DFT results

With HSE06 on r2SCAN geometries, we obtain for an In atom (neighbours O at 2.06, 2.16 and 2.18 Å; H at 1.97 Å; nearest metal Zn at 2.80 Å; 1.59 Å from the defect) with the most spin in its sphere at an O vacancy holding one H (charge 0; as H on metal; the missing O was bonded to 2 In and 1 Zn; nearest metals In at 1.6 Å, Zn at 2.4 Å, In at 2.4 Å, Ga at 3.0 Å and In at 3.7 Å) in amorphous InGaZnO4 of low density (4.75 g/cm³) (remark: not checked against measurements; a learned potential made the glass; it may ionize in a larger cell; this method's Ga and In couplings were 30 to 70% too small in two measured radicals; the isotropic part lacks core polarization; this form is never the stable one in HSE06) a ¹¹⁵In isotropic hyperfine coupling constant of 2997 MHz, a ¹¹⁵In hyperfine interaction along the principal axis of weakest coupling of 2912 MHz, a middle eigenvalue of the In-115 hyperfine matrix (ordered by magnitude) of 2919 MHz and a principal ¹¹⁵In hyperfine coupling constant of greatest magnitude of 3161 MHz.